Computed values

| compound | case | functional | remark | result |
|---|---|---|---|---|
| Ni(CO)<sub>2</sub>* → Ni(CO)* + CO* on Al-terminated Ni<sub>2</sub>Al<sub>3</sub>(10-11) | - | rev-vdW-DF2 | - | Ni-C bond length in the transition state (breaking bond) 2.67 angstrom; ν‡ (magnitude of the imaginary frequency, fixed slab) 101 1/cm; q<sub>ads</sub>(TS), net Bader charge -2.14 e; change in forward activation energy on including zero-point energy -0.04 eV |
| amorphous 5:1:3 indium-gallium-zinc oxide | O atom (of a hydroxyl; neighbours In at 2.11 Å (which has 6 O), Zn at 2.13 Å (5 O); H at 1.008 Å; 1.01 Å from the defect) at interstitial H (charge +1; as a hydroxyl; nearest metals In at 2.5 Å, In at 2.6 Å, Zn at 2.6 Å, In at 2.7 Å and Zn at 2.7 Å) | r²SCAN with half a core hole | such values missed their lab check; a learned potential made the glass | O K-edge absorption onset shift relative to the same atom without the defect 1.86 eV; O K-edge absorption centroid shift relative to the same atom without the defect 1.99 eV |
| rearranged, initially bare m-ZrO<sub>2</sub>(001) slab with O replaced at an areal density of 5.6 nm⁻² by 2 Br per O | surface unit cell of 1.07 nm² | rev-vdW-DF2//r²SCAN+rVV10 | a rebuilt layer, which a real surface needn't reach | change in vacuum level on surface modification, aligned to the potential in the slab interior 0.59 eV |
| amorphous In<sub>2</sub>O<sub>3</sub> | O atom (bonded to 4 In; 3.15 Å from the defect) at an O vacancy (charge +2; the missing O was bonded to 4 In; nearest metals In at 2.1 Å, In at 2.3 Å, In at 2.6 Å, In at 2.7 Å and In at 3.3 Å) | r2SCAN meta-GGA | not checked against measurements; a learned potential made the glass; without the cell's charged background, about 0.2 eV higher per unit of positive charge; with the core hole its sign may differ | O 1s binding energy shift in the initial-state approximation, relative to the O mean in the pristine film 0.13 eV; defect-induced initial-state shift in the O 1s binding energy of the same atom 0.22 eV |
| SiH<sub>3</sub>Cl* → SiH<sub>2</sub>Cl* + H* step on a NiSi(111) slab with Ni/Si termination and 1.3 iPr-amd per nm² already adsorbed | 1.54 nm² cell, iPr-amd: N,N'-diisopropylacetamidinate | r²SCAN+rVV10//rev-vdW-DF2 | not checked against measurements; an adsorbed state may be short-lived | surface reaction energy ΔE, each adsorbate in its own cell -1.28 eV |
| unsupported 8-cation-layer (101) slab cleaved from ferroelectric o-HfO<sub>2</sub> (Pca21) | polar axis along c, N-for-O substitution on the positive face and H⁺ adsorption on the negative face, 1 of each per 36 Å² cell | HSE06 on r²SCAN+rVV10 geometries | not checked against measurements; the bare film is only metastable; sensitive to the arrangement of H | Δ(E<sub>vac</sub> − E<sub>VBM</sub>) relative to the bare film (bulk VBM, mean of the two faces) -0.35 eV |
| surface step Mo(acac)3* → Mo(acac)2* + acac* on a slab of Mo(110) carrying 1.1 preadsorbed acetylacetonate per nm² | 1.75 nm² cell, acac: acetylacetonate | harmonic transition-state theory on RPBE//rev-vdW-DF2 | the layer rearranges into a higher form than its reference, and a lower one may exist; the barrier may be far too high, as the path may not begin at the reactant's lowest pose; close to its periodic image, so may depend on the cell's size; the search may have missed a lower arrangement of the layer; no saddle, and the path may rise further; may be too fast, as any rise to the separated fragments isn't counted | log10 of the forward rate constant in s⁻¹ at 200 °C 7.3; log10 of the forward rate constant in s⁻¹ at 300 °C 8.4; log10 of the forward rate constant in s⁻¹ at 400 °C 9.1 |
| amorphous 4:1:1 indium-gallium-zinc oxide | In atom (neighbours O at 2.12, 2.15, 2.18, 2.21 and 2.22 Å; H at 1.80 Å; nearest metal In at 3.00 Å; 1.8 Å from the defect) at an O vacancy with one H 4.0 Å away (charge -1; as H on metal; the missing O was bonded to 4 In; the metals nearest to the vacant site are In at 1.7 Å, In at 1.9 Å, In at 2.0 Å, Zn at 3.7 Å and Ga at 3.8 Å) | r²SCAN ΔSCF | not checked against measurements; a learned potential made the glass; metals trap two of the electrons, and in HSE06 such forms are almost never as stable as charge +1; without the cell's charged background, about 0.2 eV higher per unit of positive charge | ΔE<sub>B</sub>(In 3d) with respect to the pristine-film In average -0.16 eV |
| N replacing O in the TiN(001)/m-HfO<sub>2</sub>(010)/TiN(001) stack with 3.7 additional O per square nanometre | N = 9.4×10¹³ cm⁻², m-HfO<sub>2</sub> site coordinated to 3 Hf, 4.3 Å from the electrode's outermost plane at interface 1 | r2SCAN meta-GGA | one site in one model; not checked against measurements | defect formation energy at the electrode Fermi level, referenced to N<sub>2</sub> and O<sub>2</sub> molecules 3.66 eV |
| SiO<sub>2</sub>(101) (α-cristobalite, 4.9 single silanols/nm²) | band of the Si-O stretch of OH bonded to La and Si (mixed with the Si-O stretch of OH bonded to Si; one mode per cell) at the reacting site before the step La-O-H* + HfCl4 → La-O-HfCl3* + HCl (earlier: LaCp3 binds at O-H and loses Cp as CpH, then H2O replaces the grafted group's Cp with OH, releasing CpH (twice)), 1.6 nm² supercell | r²SCAN+rVV10 | other bonds also changed, which the equation doesn't show | mean bond length ⟨r⟩ of the stretching bonds 1.645 angstrom; longitudinal Cartesian force constant between the bonded atoms 23.9 eV/Å²; relative contribution of the named vibration to the band 47 % |
| Cl solute at the Σ11 (113)/[1-10] symmetrical tilt grain boundary of bcc W | ground-state interstitial site, Γ = 1/1.00 atoms/nm² | r2SCAN meta-GGA | this method missed its lab check | segregation energy relative to a substitutional site in bulk W (negative = favorable segregation) -3.28 eV |
| the reaction CH3CH2OH* → CH3CHOH* + H* on Ir(111) precovered with 1.9 hfac per nm² | 1.61 nm² cell, hfac: hexafluoroacetylacetonate | harmonic transition-state theory on rev-vdW-DF2 | this method missed its lab check on clean surfaces' barriers; the barrier may be too high, as the path starts above the reactants' lowest state; any barrier to entering the layer is left out | log10 of the reactive uptake coefficient at 300 °C, excluding site blocking by the layer -2.9 |
| reactant-side complex (gas-phase ligand exchange, Rh(CH<sub>2</sub>CHCH<sub>2</sub>)(CO)<sub>2</sub> + Ga(CH<sub>3</sub>)<sub>3</sub> → Rh(CH<sub>3</sub>)(CO)<sub>2</sub> + Ga(CH<sub>2</sub>CHCH<sub>2</sub>)(CH<sub>3</sub>)<sub>2</sub>) | total electron spin 0 | ωB97M-V//ωB97X-D3(BJ) | not checked against measurements | ΔH_298 with respect to the isolated reactants -47.0 kJ/mol |
| sixfold-coordinated site on ScF<sub>3</sub>(100) | ligand transfer F* + TiCl4 → Cl* + TiFCl3, which hands Cl to a top Sc atom (originally bonded to 6 F), surface unit cell of 1.62 nm² | transition-state theory on r²SCAN+rVV10 | this method missed its lab check on barriers; a higher saddle may lie on the way; a lower path may exist; the products lie above the transition state | log10 k<sub>ads</sub>→TS (s⁻¹) at 150 °C, adsorbed state as reactant 3.8; log10 k<sub>ads</sub>→TS (s⁻¹) at 250 °C, adsorbed state as reactant 5.7; log10 k<sub>ads</sub>→TS (s⁻¹) at 350 °C, adsorbed state as reactant 6.9 |
| bare GaN(10-10) | N atom (bonded to N and O) of intact adsorbed N2O, coverage 1.01 per nm² | r²SCAN+rVV10 | - | N–N bond length 1.24 angstrom; N-O bond distance 1.36 angstrom; height above the topmost non-hydrogen atom of the adsorbate-free surface 2.2 angstrom |
| amorphous Ga-Zn oxide (Ga:Zn = 5:1) | O atom (bonded to 3 Ga; 2.83 Å from the defect) at interstitial H (charge +1; as a hydroxyl; nearest metals Ga at 2.3 Å, Ga at 2.4 Å, Ga at 2.6 Å, Zn at 2.6 Å and Ga at 3.1 Å) | LAK on r²SCAN geometries | such values missed their lab check; a learned potential made the glass | ¹⁷O C_Q 5.34 MHz |
| substitutional F on the N site near the interface of Si<sub>3</sub>N<sub>4</sub> on the polar faces of GaN | at a depth of 1.2 Å in GaN, measured from interface 1 between its Ga face (0001) and Si<sub>3</sub>N<sub>4</sub> | HISS | one site in one model; a metastable level in HSE06; the same calculation in HSE06 missed its lab check | ε(+2/+1) − E<sub>VBM</sub>, GaN 3.42 eV; ε(+1/0) − E<sub>VBM</sub>, GaN 2.76 eV |
| clean (111) surface of aluminum | Al atom (in C2H6Al; bonded to 2 C, and to 2 Al of the surface) of the adsorbed product of the step AlHMe2 → AlMe2* + H*, areal coverage of 0.91 per square nanometer | RPBE ΔSCF on r²SCAN+rVV10 geometries | its lab check passed, but had no case like this; the product may have lower forms | Al 2p3/2 core-level binding energy relative to E<sub>F</sub> (calibrated against one experimental peak) 72.38 eV; Al 2p3/2 BE shift from the substrate signal -0.26 eV |
| c-boron nitride | defect pair of a C-on-B substitution and a S-on-N substitution, charge +1, spin 1/2, about C3v symmetry, nucleus: N with 4 B at 1.54 to 1.56 Å, 3.68 Å from the atom with the most spin, mean of 3 alike | r²SCAN on HSE06 geometries | in a test radical the isotropic part was over 25% off the all-electron value | a<sub>iso</sub>(¹⁴N) 5.61 MHz; ¹⁴N dipolar HFCC A<sub>dip</sub> (A∥ = A<sub>iso</sub> + 2A_dip) 0.26 MHz |
| In-Zn-O in the amorphous phase (In:Zn at. ratio 2:1) | H atom (of a hydroxyl; nearest O at 1.027 and 1.55 Å; its O has In at 2.20 Å (which has 5 O), In at 2.32 Å (6 O), In at 2.41 Å (6 O)) at an O vacancy holding two H (charge +2; as one H on metal and a hydroxyl; the missing O was bonded to 2 In and 2 Zn; nearest metals Zn at 2.2 Å, In at 2.2 Å, Zn at 2.3 Å, In at 2.6 Å and In at 2.9 Å) | LAK on r²SCAN geometries | such values missed their lab check, which had only other elements; a learned potential made the glass; includes a lasting rearrangement of the glass | electric quadrupole coupling constant C_Q of the ²H nucleus 0.135 MHz; asymmetry parameter η of the electric field gradient tensor 0.11 |
| cubic scandia | defect pair of a F-on-O substitution and a Zr-on-Sc substitution, lowest-energy configuration for each charge state | HSE06 hybrid DFT | not checked against measurements | minimum principal component of the elastic dipole tensor for q = 0 (positive = expansive) 6.3 eV; P<sub>2</sub> (q = 0), elastic dipole tensor eigenvalue with P<sub>1</sub> ≤ P<sub>2</sub> ≤ P<sub>3</sub> (positive for expansion) 8.7 eV; highest principal component of the elastic dipole tensor, P<sub>max</sub> (charge state 0, positive for expansion of the host) 9.8 eV |
| the aqueous cleavage of the Ga-N bond of GaCl2(H2O)-NHGa(OH)2(H2O) (a cluster model of GaN) by HF | 3 further explicit waters, etchant at 1 mol/L, a path on which the metal first binds the new group | B3LYP-D4/C-PCM | this method missed its lab check; the metal has fewer neighbors than in many solids, so may react far more easily than its film; the metal may hold too few waters; ωB97M-V's barriers on metals are below measured ones; forms with a further bridge, which can be much lower, were left out | ΔG(lower → upper point) at T = 25 °C using the barrier-determining pair from ωB97M-V 62.5 kJ/mol |
| near-interfacial V_Ge center in an Al<sub>2</sub>O<sub>3</sub>-on-Ge(001) stack | 0.6 Å into the Ge from interface 1, the upper (001) face of Ge against Al2O3, at a site bonded to 2 Ge + 2 O | HSE06 hybrid DFT | one site in one model; includes a wider rearrangement of the stack; the carrier is trapped on other atoms nearby; its rebonding leaves an atom further out short of a bond; not converged with the cell's size; this method missed its lab check | thermodynamic charge-state transition energy (-1/-2) from the top of the germanium valence band 0.33 eV; trap level depth E<sub>c</sub> − E<sub>t</sub> for the -1/-2 transition, relative to E<sub>c</sub> of germanium 0.33 eV; Fermi level above the amorphous Al<sub>2</sub>O<sub>3</sub> VBM at which charge states -1 and -2 have equal formation energy 2.61 eV; depth of the (-1/-2) defect level below the conduction band edge of amorphous Al<sub>2</sub>O<sub>3</sub> 2.83 eV |
| Cr adatom on a free-standing 1T-SnS<sub>2</sub> monolayer with a nearest-neighbour S divacancy across the layer, one vacancy in the top and one in the bottom face | - | RPBE on r²SCAN+rVV10 geometries | the same calculation in r2SCAN+rVV10 missed its lab check; a lower state that displaces an atom of the sheet isn't counted | E<sub>bind</sub> at the most favourable binding site, free-atom reference, positive when bound 3.01 eV; relative energy of the deepest site (zero: adatom on pristine sheet) -0.09 eV |